O9Ta3Y (Pnma) / DFT (r2SCAN) / formation energy: -3.30 eV/atom